DFT results

At the HSE06 on r2SCAN geometries level, an O atom (bonded to 2 In and 2 Zn; 3.26 Å from the defect) at an O vacancy holding one H (charge -1; as H on metal; the missing O was bonded to 3 In and 1 Zn; nearest metals Zn at 1.5 Å, Zn at 1.7 Å, Zn at 1.8 Å, Zn at 2.4 Å and Zn at 3.2 Å) in non-crystalline InGaZnO4 (remark: such values missed their lab check; a learned potential made the glass; metals trap two of the electrons, and in HSE06 such forms are almost never as stable as charge +1; includes a lasting rearrangement of the glass) shows a C_Q(¹⁷O) of -3.37 MHz.